DFT results

Q: What does DFT-PBEsol give for Zr3C2Si (space group P63/mmc)?
A: The C33 is 316.7 GPa, the C44 is 141.8 GPa, the Poisson's ratio νH in the Hill approximation is 0.216, the polycrystalline longitudinal sound velocity is 7.546 km/s, the polycrystalline shear wave velocity is 4.541 km/s and the ΘD (elastic) is 608.6 K.

Q: What does DFT-PBEsol give for Hf2Ta3VC6 (space group P-3m1)?
A: The C33 is 545.0 GPa, the C44 is 242.1 GPa, the Poisson's ratio νH in the Hill approximation is 0.214, the polycrystalline longitudinal sound velocity is 6.774 km/s, the polycrystalline shear wave velocity is 4.088 km/s and the ΘD (elastic) is 605.5 K.

Q: What does DFT-PBEsol give for SrTiPd2Al (space group I-4m2)?
A: The C33 is 123.4 GPa, the C44 is 25.44 GPa, the direction-averaged ωp is 2.864 eV, the bare in-plane plasma frequency ωp,ab is 3.196 eV, the Drude plasma frequency for light polarized along c is 2.042 eV and the direction-averaged resistivity scaling figure of merit (ρ0λ) is 14.19 10⁻¹⁶ Ω m².

Q: What does DFT-HSE06 give for Ti2CuAl9 (space group P-3m1)?
A: The C33 is 194.8 GPa, the C44 is 55.55 GPa, the Poisson's ratio νH in the Hill approximation is 0.240, the polycrystalline longitudinal sound velocity is 7.429 km/s, the polycrystalline shear wave velocity is 4.348 km/s and the ΘD (elastic) is 575.9 K.

Task: estimate the DFT-PBEsol result for CsRbCd2Sb2 (space group P4mm).
Answer: C33 26.05 GPa, C44 6.66 GPa, Poisson's ratio νH in the Hill approximation 0.279, polycrystalline longitudinal sound velocity 2.484 km/s, polycrystalline shear wave velocity 1.376 km/s and ΘD (elastic) 140.2 K

Q: What does DFT-PBEsol give for SrLaIr2P2 (space group P-3m1)?
A: The C33 is 130.0 GPa, the C44 is 36.37 GPa, the Poisson's ratio νH in the Hill approximation is 0.348, the polycrystalline longitudinal sound velocity is 4.301 km/s, the polycrystalline shear wave velocity is 2.078 km/s and the ΘD (elastic) is 253.2 K.

Q: What does DFT-PBEsol give for TiMo3N4 (space group P-6m2)?
A: The C33 is 751.4 GPa, the C44 is 242.3 GPa, the Poisson's ratio νH in the Hill approximation is 0.233, the polycrystalline longitudinal sound velocity is 8.866 km/s, the polycrystalline shear wave velocity is 5.230 km/s and the ΘD (elastic) is 808.6 K.

Task: estimate the DFT-PBEsol result for ordered PbS0.8Se0.2 (space group R-3m).
Answer: C33 84.19 GPa, C44 50.19 GPa, Poisson's ratio νH in the Hill approximation 0.267, polycrystalline longitudinal sound velocity 3.595 km/s, polycrystalline shear wave velocity 2.027 km/s and ΘD (elastic) 226.0 K

Q: What does DFT-PBEsol give for MgScNO (space group P4/mmm)?
A: The C33 is 354.1 GPa, the C44 is 150.8 GPa, the Poisson's ratio νH in the Hill approximation is 0.195, the polycrystalline longitudinal sound velocity is 9.772 km/s, the polycrystalline shear wave velocity is 6.016 km/s and the ΘD (elastic) is 902.9 K.

Q: What does DFT-PBEsol give for SrTiNiAs2 (space group I-4m2)?
A: The C33 is 86.32 GPa, the C44 is 28.79 GPa, the Poisson's ratio νH in the Hill approximation is 0.307, the polycrystalline longitudinal sound velocity is 4.433 km/s, the polycrystalline shear wave velocity is 2.341 km/s and the ΘD (elastic) is 289.3 K.

Task: estimate the DFT-PBEsol result for AgBGeO4 (space group I-4).
Answer: C33 152.5 GPa, C44 35.88 GPa, Poisson's ratio νH in the Hill approximation 0.359, polycrystalline longitudinal sound velocity 5.857 km/s, polycrystalline shear wave velocity 2.749 km/s and ΘD (elastic) 404.2 K

Task: estimate the DFT-PBEsol result for Ca3In2Al (space group P4/mmm).
Answer: C33 50.92 GPa, C44 44.10 GPa, direction-averaged ωp 5.759 eV, bare in-plane plasma frequency ωp,ab 5.814 eV, Drude plasma frequency for light polarized along c 5.647 eV and direction-averaged resistivity scaling figure of merit (ρ0λ) 12.82 10⁻¹⁶ Ω m²

Task: estimate the DFT-PBEsol result for ZrZnAg (space group P4/nmm).
Answer: C33 140.8 GPa, C44 60.55 GPa, direction-averaged ωp 4.669 eV, bare in-plane plasma frequency ωp,ab 4.758 eV, Drude plasma frequency for light polarized along c 4.486 eV and direction-averaged resistivity scaling figure of merit (ρ0λ) 11.48 10⁻¹⁶ Ω m²

Q: What does DFT-PBEsol give for BaMnRhP2 (space group I-4m2)?
A: The C33 is 109.3 GPa, the C44 is 46.11 GPa, the Poisson's ratio νH in the Hill approximation is 0.257, the polycrystalline longitudinal sound velocity is 5.109 km/s, the polycrystalline shear wave velocity is 2.920 km/s and the ΘD (elastic) is 365.2 K.

Q: What does DFT-PBEsol give for PdPt2As2 (space group R-3m)?
A: The C33 is 276.1 GPa, the C44 is 37.39 GPa, the Poisson's ratio νH in the Hill approximation is 0.393, the polycrystalline longitudinal sound velocity is 4.089 km/s, the polycrystalline shear wave velocity is 1.716 km/s and the ΘD (elastic) is 224.3 K.

Q: What does DFT-PBEsol give for NiAl4Sn (space group P4/mmm)?
A: The C33 is 146.8 GPa, the C44 is 30.87 GPa, the Poisson's ratio νH in the Hill approximation is 0.315, the polycrystalline longitudinal sound velocity is 5.573 km/s, the polycrystalline shear wave velocity is 2.899 km/s and the ΘD (elastic) is 366.5 K.